trigonal Al2C4Ta5W (space group P-3m1), neutral B interstitial, 48-atom simulation cell by r²SCAN -> largest shift of a host atom 0.301 Å